Computed values

Formula, Space group, System, Functional, Remark, Formation energy [eV]
SrCa2Pt, "Pnma, #62", "neutral vacant strontium site (VSr), 32-atom host supercell, chemical potentials taken from the elemental phases", BLYP, doubtful: it includes the strain energy of another functional's geometry, 1.5